Relaxed structures from a DFT study of these cases:
- W on Ga's site with added H near the interface of amorphous HfO2 on amorphous InGa3Zn2O8
- W on Ga's site near the interface of amorphous HfO2 on amorphous InGa3Zn2O8

They can include metastable forms and reference structures, such as a clean host or a free molecule. Learned potentials proposed many of the starting structures, and made any amorphous part.

A periodic cell (Ga29HHf40In10O160WZn20, charge +4), relaxed in r2SCAN:
261
Lattice="11 0 0 0 11 0 0 0 25.96" pbc="T T T"
O 6.31 8.417 0.056
Ga 0.892 4.948 0.172
O 0.632 1.434 0.467
Ga 1.859 9.4 0.565
O 4.435 10.956 0.632
O 4.565 5.794 0.75
Zn 4.883 1.863 0.929
O 0.584 8.09 0.851
O 3.485 8.479 0.901
O 10.318 5.888 0.961
In 9.728 2.429 1.056
O 7.758 9.942 1.411
O 1.884 5.613 1.645
O 7.268 5.865 1.74
Zn 7.345 0.843 1.824
Zn 7.156 7.95 1.814
In 9.844 9.798 1.925
Zn 5.761 4.586 2.019
O 1.066 10.384 1.965
O 3.243 1.97 2.074
Ga 4.607 9.773 2.082
Ga 1.458 1.323 2.184
O 6.25 2.64 2.157
Zn 2.737 3.856 2.241
Ga 0.552 6.831 2.31
In 3.531 6.81 2.438
O 9.127 7.772 2.414
O 9.422 0.866 2.498
O 8.971 3.7 2.518
O 0.883 3.142 2.582
Ga 9.002 5.574 2.561
O 5.333 8.089 2.841
O 5.856 0.064 3.037
O 1.769 7.875 3.235
O 4.187 4.754 3.279
O 3.432 10.185 3.452
Zn 4.14 1.053 3.631
Zn 7.598 2.938 3.594
O 10.704 5.782 3.589
Ga 1.612 9.704 3.728
O 1.235 0.733 4.083
Ga 0.426 4.149 4.07
O 10.329 9.627 4.135
O 8.291 5.97 4.339
In 10.136 0.821 4.522
Ga 6.793 10.608 4.531
In 9.094 7.894 4.568
O 3.708 6.862 4.734
Ga 5.554 7.803 4.693
O 7.158 8.846 4.769
O 8.073 0.925 4.972
O 10.379 2.965 5.058
Ga 3.711 4.967 5.077
O 3.738 1.996 5.205
O 6.802 3.485 5.198
O 1.883 4.624 5.198
O 1.74 9.35 5.603
Ga 7.383 5.137 5.663
O 6.02 6.356 5.721
Ga 2.835 7.958 5.928
In 2.004 1.201 6.006
O 5.91 0.197 6.061
Zn 5.22 2.734 6.126
O 4.618 8.628 6.336
Zn 0.011 9.3 6.481
O 10.879 0.317 6.571
O 9.774 7.807 6.573
Ga 7.529 1.128 6.764
O 4.31 4.398 6.762
Ga 10.52 3.252 6.854
Zn 1.7 5.129 7.114
Ga 4.734 10.303 7.103
O 1.189 2.591 7.332
O 3.07 0.009 7.444
O 10.793 4.973 7.385
O 8.134 5.162 7.389
O 2.141 7.101 7.399
Zn 5.667 7.143 7.391
O 9.162 2.235 7.639
O 6.388 2.258 7.658
Ga 9.584 6.333 7.657
O 8.339 10.692 7.711
Ga 9.977 0.519 8.222
O 7.156 7.651 8.5
O 0.273 9.693 8.584
Ga 4.413 4.37 8.67
Ga 7.461 9.413 8.728
O 5.717 10.225 8.731
In 7.82 3.521 8.762
O 4.613 6.457 8.85
Ga 2.062 10.288 8.814
O 2.556 4.807 8.921
Zn 1.827 2.611 9.091
Ga 2.912 7.115 9.082
Zn 5.561 1.412 9.33
O 3.937 2.568 9.274
O 10.017 6.876 9.441
O 3.25 8.995 9.412
O 6.116 4.455 9.595
Ga 10.277 8.669 9.818
O 1.898 0.701 9.994
O 9.988 0.824 10.076
O 7.304 1.818 10.111
In 6.325 6.515 10.207
O 8.622 9.477 10.209
Ga 4.728 9.714 10.348
O 0.713 3.48 10.571
O 8.877 4.22 10.684
Ga 1.956 4.832 10.703
O 2.041 6.705 10.68
O 4.854 0.393 11.015
Ga 8.354 0.574 11.029
Ga 9.515 5.94 11.064
O 5.884 8.553 11.146
Zn 0.53 0.063 11.173
In 3.356 1.791 11.288
O 0.411 8.967 11.273
O 7.999 6.892 11.473
Zn 7.292 3.312 11.572
O 3.22 3.858 11.689
O 5.008 6.093 11.779
In 10.271 2.825 12.067
O 10.947 6.36 12.239
Ga 7.592 8.61 12.21
O 3.11 8.854 12.192
W 1.597 7.878 12.396
O 7.66 10.485 12.42
O 8.33 1.852 12.512
Ga 4.59 4.583 12.618
O 10.794 0.78 12.749
Zn 4.992 7.664 12.788
O 2.629 0.772 12.902
O 5.956 3.347 12.909
H 9.978 7.899 13.04
O 2.273 6.35 13.3
O 1.089 3.235 13.417
O 9.254 8.42 13.422
O 9.709 4.275 13.531
Zn 9.731 10.319 13.628
Zn 3.644 10.218 13.664
O 6.724 7.992 13.802
Hf 0.597 5.116 13.859
O 1.017 8.553 13.914
Hf 6.965 0.915 13.986
Hf 1.285 1.351 14.303
O 4.482 4.945 14.452
O 4.147 8.072 14.496
O 5.46 10.448 14.579
Zn 8.3 7.005 14.7
O 5.298 1.829 15.039
O 8.229 10.822 15.028
Hf 6.055 3.744 15.085
O 0.019 10.808 15.123
O 7.811 2.494 15.185
O 7.472 5.248 15.261
O 10.303 5.909 15.326
O 2.617 10.609 15.286
O 10.498 2.264 15.363
Hf 3.507 6.448 15.426
Hf 9.257 4.008 15.586
O 1.819 5.208 15.591
Hf 5.826 8.653 15.635
O 2.517 2.155 15.686
Hf 9.486 0.825 16.241
Hf 4.24 0.701 16.357
O 7.619 7.926 16.392
Hf 1.109 9.598 16.37
O 5.141 6.83 16.594
O 2.268 7.718 16.64
O 10.648 8.08 16.783
O 5.603 3.987 16.975
O 10.967 4.117 17.024
Hf 0.566 6.266 16.995
O 4.727 9.604 17.101
Hf 1.868 3.275 17.218
O 8.476 4.475 17.451
O 10.437 10.49 17.51
Hf 6.899 5.783 17.569
O 5.73 1.042 17.734
O 2.238 10.397 17.831
O 9.278 1.878 17.947
Hf 8.969 8.635 17.863
O 3.483 2.123 17.974
O 2.218 5.104 18.156
O 8.007 10.372 18.269
O 0.983 2.088 18.537
Hf 3.44 8.537 18.455
O 8.096 6.998 18.742
Hf 5.254 3.025 18.798
Hf 9.991 3.68 18.84
O 10.663 5.923 18.819
O 5.929 5.097 19.174
O 1.626 7.772 19.194
Hf 9.809 0.42 19.325
Hf 2.566 0.793 19.418
Hf 6.506 0.307 19.527
O 4.33 7.287 19.65
O 9.976 8.663 19.63
O 6.926 2.353 19.775
O 8.699 4.613 20.044
Hf 1.526 5.756 19.971
O 3.287 9.837 20.04
O 4.615 1.194 20.089
O 0.651 10.97 20.17
O 9.808 2.2 20.418
O 4.24 3.693 20.416
O 0.522 4.077 20.389
Hf 9.338 6.527 20.447
O 8.291 0.19 20.633
Hf 0.781 8.962 20.662
Hf 4.81 5.67 20.915
O 6.15 9.847 20.957
O 2.289 1.861 21.167
O 0.264 6.889 21.337
Hf 7.684 3.414 21.379
O 8.085 7.749 21.418
O 2.748 5.911 21.525
Hf 0.433 2.386 21.609
O 6.559 5.036 21.836
Hf 4.36 9.148 21.804
Hf 4.201 2.205 22.023
Hf 8.105 9.693 21.992
O 5.326 7.299 22.139
O 2.255 8.588 22.09
O 10.263 9.555 22.066
O 9.005 5.536 22.352
O 4.198 0.069 22.498
O 6.241 2.297 22.495
O 4.13 4.075 22.912
O 8.766 2.837 22.983
Hf 7.204 6.701 22.979
Hf 1.683 6.887 23.078
O 0.508 3.571 23.184
O 0.412 1.026 23.278
O 7.259 8.723 23.617
O 8.701 10.832 23.638
Hf 9.655 4.467 23.942
Hf 10.709 10.24 23.882
O 0.422 8.291 24.026
O 4.266 8.992 23.986
O 3.184 1.799 24.06
Hf 7.145 2.191 24.404
O 3.127 6.412 24.382
O 0.35 5.866 24.483
O 5.849 5.975 24.503
Hf 3.961 10.931 24.531
O 6.101 0.341 24.62
Hf 1.304 2.25 24.716
O 8.599 6.479 24.668
Hf 4.178 4.518 24.778
O 1.914 10.411 24.998
O 8.066 3.904 25.122
Hf 4.67 7.523 25.329
Hf 7.516 10.016 25.263
O 5.469 3.028 25.373
Hf 10.238 7.408 25.423
O 10.709 3.566 25.567
O 2.377 3.875 25.583
O 9.632 9.425 25.575
Zn 7.265 5.496 25.837
O 8.18 1.251 25.954

A periodic cell (Ga29Hf40In10O160WZn20, charge +3), relaxed in HSE06:
260
Lattice="11 0 0 0 11 0 0 0 25.96" pbc="T T T"
O 8.173 1.267 -0.002
O 6.306 8.409 0.054
Ga 0.879 4.946 0.159
O 0.619 1.442 0.491
Ga 1.84 9.39 0.582
O 4.439 10.952 0.637
O 4.552 5.806 0.762
Zn 4.861 1.865 0.937
O 0.565 8.085 0.851
O 3.473 8.483 0.902
O 10.306 5.892 0.954
In 9.714 2.42 1.062
O 7.757 9.94 1.397
O 1.869 5.608 1.629
O 7.259 5.853 1.74
Zn 7.333 0.833 1.819
Zn 7.14 7.944 1.815
In 9.82 9.792 1.941
Zn 5.741 4.588 2.033
O 1.04 10.377 1.976
O 3.225 1.962 2.087
Ga 4.593 9.775 2.087
Ga 1.441 1.318 2.204
O 6.238 2.638 2.165
Zn 2.713 3.853 2.249
Ga 0.542 6.818 2.299
In 3.514 6.811 2.433
O 9.104 7.77 2.427
O 9.407 0.865 2.511
O 8.964 3.7 2.51
O 0.884 3.133 2.622
Ga 8.991 5.574 2.566
O 5.308 8.091 2.847
O 5.845 0.057 3.048
O 1.764 7.868 3.205
O 4.151 4.766 3.286
O 3.41 10.187 3.443
Zn 4.119 1.048 3.644
Zn 7.592 2.943 3.595
O 10.698 5.77 3.574
Ga 1.6 9.691 3.726
O 1.214 0.719 4.1
Ga 0.405 4.146 4.091
O 10.287 9.624 4.125
O 8.296 5.968 4.346
In 10.119 0.806 4.536
Ga 6.781 10.618 4.545
In 9.066 7.898 4.576
O 3.689 6.871 4.744
Ga 5.533 7.814 4.697
O 7.14 8.853 4.753
O 8.063 0.922 4.995
O 10.367 2.957 5.073
Ga 3.675 4.986 5.082
O 3.726 1.967 5.234
O 6.773 3.51 5.179
O 1.854 4.639 5.22
O 1.704 9.314 5.584
Ga 7.369 5.146 5.665
O 6.024 6.381 5.72
Ga 2.831 7.965 5.95
In 1.982 1.198 6.014
O 5.9 0.198 6.07
Zn 5.209 2.749 6.137
O 4.606 8.643 6.324
Zn 10.998 9.289 6.51
O 10.847 0.303 6.575
O 9.765 7.787 6.563
O 4.295 4.415 6.747
Ga 7.517 1.119 6.788
Ga 10.5 3.247 6.869
Zn 1.663 5.175 7.136
Ga 4.719 10.311 7.11
O 1.154 2.558 7.338
O 10.768 4.969 7.394
O 8.132 5.151 7.378
O 2.136 7.128 7.424
Zn 5.671 7.157 7.397
O 3.035 10.98 7.429
O 9.144 2.237 7.658
O 6.385 2.26 7.663
Ga 9.559 6.333 7.676
O 8.323 10.688 7.727
Ga 9.954 0.518 8.232
O 7.163 7.654 8.498
O 0.253 9.698 8.599
Ga 4.393 4.403 8.661
O 5.711 10.204 8.712
In 7.806 3.537 8.785
O 4.599 6.481 8.839
Ga 7.445 9.411 8.754
Ga 2.047 10.29 8.832
O 2.534 4.821 8.925
Zn 1.843 2.629 9.079
Ga 2.912 7.137 9.111
O 3.912 2.609 9.274
Zn 5.546 1.48 9.362
O 9.987 6.887 9.449
O 3.24 9.011 9.421
O 6.1 4.5 9.533
Ga 10.236 8.671 9.832
O 1.878 0.702 10
O 9.951 0.808 10.082
O 7.296 1.866 10.14
In 6.314 6.532 10.214
O 8.598 9.494 10.229
Ga 4.74 9.725 10.329
O 0.752 3.437 10.6
O 8.895 4.244 10.669
Ga 1.95 4.833 10.719
O 2.073 6.697 10.702
O 4.787 0.423 10.924
Ga 8.314 0.585 11.049
Zn 0.486 0.044 11.142
Ga 9.502 5.964 11.113
O 5.865 8.554 11.131
O 0.404 8.941 11.247
In 3.306 1.788 11.305
O 7.962 6.882 11.471
Zn 7.409 3.332 11.63
O 3.231 3.854 11.702
O 4.972 6.103 11.755
In 10.343 2.781 12.107
O 0.052 6.231 12.174
O 3.021 8.805 12.206
Ga 7.635 8.651 12.271
W 1.51 7.853 12.408
O 7.411 10.563 12.355
O 8.429 1.838 12.518
Ga 4.619 4.587 12.602
O 10.882 0.715 12.784
Zn 4.981 7.675 12.765
O 6.031 3.425 12.901
O 2.723 0.759 12.961
O 9.184 8.437 13.323
O 1.141 3.196 13.423
O 2.256 6.386 13.39
O 9.76 4.257 13.529
Zn 3.593 10.114 13.727
Zn 10.016 10.057 13.663
O 6.647 8.022 13.818
Hf 0.639 5.079 13.867
O 0.945 8.582 13.898
Hf 7.016 0.868 13.99
Hf 1.345 1.328 14.326
O 4.525 4.955 14.438
O 4.12 8.111 14.496
Zn 8.385 7.133 14.601
O 5.436 10.484 14.707
O 5.38 1.862 15.003
Hf 6.13 3.767 15.051
O 8.247 10.818 15.053
O 7.892 2.507 15.178
O 0.054 10.823 15.171
O 7.541 5.283 15.256
O 10.393 5.878 15.333
O 2.612 10.604 15.347
O 10.583 2.29 15.393
Hf 3.501 6.442 15.381
Hf 9.298 4.035 15.593
O 1.873 5.145 15.631
O 2.604 2.142 15.692
Hf 5.828 8.627 15.65
Hf 9.508 0.857 16.204
Hf 4.328 0.695 16.285
O 7.626 7.903 16.398
Hf 1.094 9.575 16.414
O 5.142 6.82 16.557
O 2.269 7.693 16.642
O 10.656 8.05 16.809
O 5.673 3.99 16.952
Hf 0.6 6.239 17.017
O 10.986 4.119 17.062
O 4.726 9.592 17.138
Hf 1.891 3.263 17.201
O 8.505 4.473 17.456
Hf 6.927 5.782 17.523
O 10.384 10.463 17.503
O 5.736 1.061 17.73
O 9.282 1.856 17.946
Hf 8.963 8.626 17.861
O 2.18 10.331 17.893
O 3.488 2.156 18.007
O 2.218 5.081 18.19
O 7.976 10.333 18.317
O 0.998 2.063 18.515
Hf 3.437 8.545 18.455
O 8.112 6.982 18.742
Hf 5.266 3.034 18.78
Hf 9.998 3.657 18.846
O 10.673 5.908 18.845
O 5.926 5.113 19.139
O 1.636 7.741 19.215
Hf 9.79 0.397 19.317
Hf 2.562 0.798 19.403
Hf 6.499 0.305 19.531
O 4.361 7.321 19.648
O 9.978 8.652 19.634
O 6.92 2.352 19.784
Hf 1.513 5.73 19.988
O 4.614 1.189 20.087
O 8.707 4.594 20.052
O 3.289 9.837 20.051
O 0.636 10.967 20.179
O 9.82 2.173 20.409
O 4.287 3.699 20.432
O 0.518 4.046 20.407
Hf 9.335 6.514 20.44
O 8.282 0.192 20.646
Hf 0.779 8.954 20.651
Hf 4.822 5.697 20.865
O 6.152 9.85 20.969
O 2.29 1.849 21.16
Hf 7.661 3.426 21.382
O 0.263 6.874 21.352
O 8.088 7.74 21.424
O 2.764 5.915 21.518
Hf 0.429 2.35 21.608
O 6.536 5.046 21.828
Hf 4.36 9.15 21.795
Hf 4.197 2.193 22.013
Hf 8.105 9.684 21.987
O 5.327 7.302 22.128
O 2.247 8.585 22.09
O 10.263 9.544 22.067
O 8.976 5.519 22.353
O 4.198 0.063 22.511
O 6.228 2.308 22.512
O 4.065 4.017 22.944
O 8.741 2.833 22.981
Hf 7.19 6.7 22.973
Hf 1.687 6.891 23.068
O 0.482 3.536 23.192
O 0.409 1.006 23.291
O 7.253 8.719 23.611
O 8.703 10.809 23.641
Hf 9.646 4.451 23.934
Hf 10.706 10.22 23.881
O 0.422 8.278 24.028
O 4.255 8.98 23.987
O 3.157 1.761 24.09
Hf 7.122 2.199 24.412
O 3.121 6.407 24.388
O 0.344 5.855 24.474
O 5.832 5.974 24.505
Hf 3.952 10.916 24.538
O 6.1 0.339 24.63
Hf 1.29 2.24 24.727
O 8.594 6.48 24.66
Hf 4.158 4.52 24.775
O 1.905 10.394 25.019
O 8.052 3.908 25.108
Hf 4.66 7.52 25.335
Hf 7.514 10.006 25.253
O 5.452 3.035 25.386
Hf 10.234 7.397 25.415
O 10.691 3.563 25.578
O 2.362 3.867 25.584
O 9.626 9.408 25.571
Zn 7.264 5.502 25.831

A periodic cell (Ga29Hf40In10O160WZn20, charge +3), relaxed in HSE06:
260
Lattice="11 0 0 0 11 0 0 0 25.96" pbc="T T T"
O 6.37 8.411 0.054
Ga 0.923 4.978 0.162
O 0.658 1.466 0.463
Ga 1.877 9.411 0.585
O 4.583 5.803 0.74
O 4.443 10.985 0.655
O 0.655 8.063 0.812
O 10.332 5.914 0.948
O 3.511 8.506 0.918
Zn 4.88 1.901 0.956
In 9.756 2.469 1.063
O 7.759 9.992 1.395
O 1.897 5.618 1.649
O 7.278 5.885 1.737
Zn 7.351 0.883 1.807
Zn 7.167 7.978 1.83
In 9.822 9.852 1.933
Zn 5.779 4.606 2.047
O 1.043 10.399 1.958
O 3.233 1.988 2.091
Ga 4.605 9.804 2.11
Ga 1.447 1.342 2.195
O 6.274 2.655 2.159
Zn 2.725 3.869 2.291
Ga 0.552 6.839 2.296
In 3.526 6.832 2.437
O 9.138 7.814 2.404
O 9.428 0.914 2.507
O 8.972 3.725 2.515
O 0.872 3.155 2.597
Ga 9.001 5.595 2.566
O 5.326 8.115 2.844
O 5.836 0.087 3.046
O 1.755 7.901 3.212
O 4.179 4.785 3.282
O 3.398 10.206 3.446
Zn 7.623 2.939 3.62
O 10.698 5.793 3.568
Zn 4.103 1.06 3.663
Ga 1.574 9.73 3.726
O 1.215 0.76 4.096
Ga 0.396 4.163 4.081
O 10.291 9.673 4.101
O 8.288 6.016 4.333
In 10.116 0.837 4.541
Ga 6.772 10.647 4.541
In 9.079 7.939 4.554
O 3.691 6.891 4.7
Ga 5.54 7.849 4.699
O 7.148 8.886 4.736
O 8.042 0.973 4.972
O 10.347 2.983 5.063
Ga 3.671 5.013 5.075
O 3.711 2.009 5.232
O 6.742 3.56 5.154
O 1.856 4.635 5.19
Ga 7.358 5.186 5.65
O 1.676 9.351 5.576
O 6.001 6.405 5.714
Ga 2.801 7.988 5.875
In 1.964 1.267 6.029
O 5.882 0.206 6.065
Zn 5.182 2.809 6.138
O 4.574 8.668 6.298
O 9.748 7.833 6.535
Zn 10.991 9.325 6.538
O 10.824 0.344 6.581
Ga 7.489 1.153 6.774
O 4.24 4.459 6.762
Ga 10.455 3.283 6.862
Zn 1.671 5.137 7.146
Ga 4.684 10.331 7.102
O 10.752 5.012 7.342
O 2.11 7.112 7.319
O 3.002 0.012 7.414
O 1.117 2.616 7.351
O 8.109 5.179 7.364
Zn 5.604 7.145 7.397
O 6.352 2.293 7.637
O 9.099 2.274 7.646
Ga 9.542 6.367 7.631
O 8.289 10.716 7.703
Ga 9.908 0.556 8.233
O 7.054 7.696 8.508
O 0.22 9.736 8.607
Ga 4.312 4.377 8.696
Ga 7.41 9.436 8.733
O 5.668 10.261 8.722
In 7.725 3.563 8.776
O 4.506 6.522 8.844
Ga 2.006 10.367 8.831
O 2.485 4.797 8.992
Ga 2.831 7.219 9.007
Zn 1.742 2.775 9.131
O 3.869 2.562 9.216
Zn 5.479 1.451 9.331
O 9.874 6.949 9.392
O 3.189 9.072 9.409
O 6.017 4.525 9.532
Ga 10.213 8.702 9.853
O 1.797 0.769 9.997
O 9.88 0.874 10.078
O 7.202 1.862 10.122
In 6.159 6.559 10.244
O 8.567 9.546 10.202
Ga 4.699 9.728 10.335
O 1.783 6.838 10.436
O 0.644 3.575 10.621
O 8.738 4.237 10.653
Ga 1.899 4.947 10.865
O 4.729 0.401 10.992
Ga 8.233 0.588 11.035
Ga 9.328 5.987 10.99
Zn 0.417 0.115 11.15
O 5.747 8.54 11.184
In 3.258 1.776 11.276
O 0.393 9.019 11.269
O 7.839 6.929 11.412
Zn 7.199 3.31 11.629
O 3.216 3.792 11.643
O 4.878 6.06 11.824
In 10.168 2.879 12.024
O 10.765 6.293 12.07
W 1.497 7.77 12.252
Ga 7.573 8.633 12.284
O 7.351 10.546 12.348
O 3.005 8.769 12.354
O 8.283 1.851 12.504
Ga 4.45 4.575 12.706
O 2.096 5.995 12.662
O 10.743 0.823 12.752
Zn 4.912 7.617 12.867
O 2.578 0.836 12.979
O 5.881 3.401 12.981
O 9.198 8.556 13.249
O 0.935 3.341 13.393
O 9.559 4.282 13.531
Zn 9.896 10.229 13.637
Hf 0.391 5.258 13.745
Zn 3.549 10.27 13.666
O 6.663 7.95 13.807
O 0.902 7.996 13.873
Hf 6.958 0.829 13.997
Hf 1.154 1.533 14.268
O 4.326 4.822 14.566
Zn 8.745 7.368 14.698
O 4.167 7.674 14.695
O 5.431 10.307 14.712
O 8.277 10.816 15.014
O 5.269 1.678 15.084
Hf 5.945 3.627 15.132
O 0.126 10.775 15.147
O 7.709 2.467 15.155
O 10.338 2.212 15.313
O 1.695 5.563 15.321
O 10.102 5.917 15.346
O 2.744 10.495 15.407
Hf 9.119 3.963 15.543
O 7.311 5.103 15.486
Hf 5.88 8.448 15.625
O 2.275 2.273 15.717
Hf 3.575 6.207 15.838
Hf 9.535 0.718 16.271
O 7.77 7.997 16.316
Hf 4.419 0.385 16.42
Hf 1.225 9.581 16.468
O 10.698 8.076 16.749
O 2.347 7.731 16.769
Hf 0.53 6.211 16.889
O 5.252 6.811 16.924
O 5.449 3.93 17.047
O 0.061 4.056 16.982
O 4.895 9.475 17.195
Hf 1.902 3.13 17.392
O 8.552 4.356 17.52
Hf 6.932 5.614 17.644
O 10.588 10.455 17.559
O 5.851 0.978 17.793
O 2.326 5.149 17.847
Hf 9.036 8.593 17.869
O 2.439 10.283 17.913
O 9.384 1.83 17.963
O 3.526 1.945 18.006
O 8.145 10.362 18.245
Hf 3.546 8.384 18.468
O 0.997 1.865 18.62
O 8.154 6.939 18.705
Hf 5.302 2.906 18.829
Hf 10.077 3.666 18.809
O 10.798 5.911 18.805
O 1.652 7.88 19.221
Hf 10.022 0.445 19.333
O 6.046 4.915 19.297
Hf 6.671 0.264 19.545
Hf 2.729 0.635 19.483
O 3.882 6.697 19.55
O 10.018 8.578 19.662
O 7.019 2.299 19.811
Hf 1.788 5.881 19.846
O 3.628 9.685 20.043
O 4.737 1.129 20.144
O 8.851 4.587 20.085
O 0.833 4.053 20.175
O 0.822 10.841 20.194
O 9.965 2.223 20.449
O 4.209 3.58 20.403
Hf 9.442 6.521 20.423
O 8.466 0.156 20.61
Hf 0.78 8.896 20.744
Hf 4.78 5.471 21.046
O 6.287 9.86 21.019
O 2.4 1.75 21.205
O 0.362 6.837 21.315
Hf 7.746 3.417 21.377
O 8.169 7.742 21.419
Hf 0.619 2.523 21.532
O 2.709 5.766 21.633
O 6.624 5.001 21.9
Hf 4.474 9.161 21.889
Hf 4.287 2.153 22.045
O 5.361 7.28 22.002
Hf 8.192 9.691 21.996
O 2.358 8.546 22.086
O 10.316 9.57 22.1
O 9.067 5.563 22.353
O 6.308 2.278 22.511
O 4.283 0.075 22.556
O 4.258 4.103 22.871
Hf 7.262 6.708 22.942
O 8.777 2.874 23.015
Hf 1.729 6.858 23.076
O 0.549 3.623 23.157
O 0.469 1.067 23.276
O 7.28 8.733 23.598
O 8.751 10.828 23.657
Hf 9.684 4.496 23.946
Hf 10.765 10.287 23.901
O 0.451 8.317 24.01
O 4.324 9.007 24.038
O 3.232 1.823 24.077
Hf 7.182 2.236 24.429
O 3.188 6.427 24.383
O 0.386 5.891 24.489
O 5.876 6.017 24.484
O 8.64 6.504 24.645
Hf 3.988 10.949 24.579
O 6.141 0.368 24.673
Hf 1.327 2.28 24.705
Hf 4.217 4.546 24.767
O 1.952 10.424 25.02
O 8.098 3.947 25.139
Hf 7.551 10.027 25.25
O 5.489 3.064 25.387
Hf 10.279 7.443 25.41
Hf 4.711 7.53 25.371
O 2.405 3.918 25.539
O 10.747 3.588 25.56
O 9.682 9.456 25.603
Zn 7.302 5.553 25.825
O 8.234 1.304 25.953
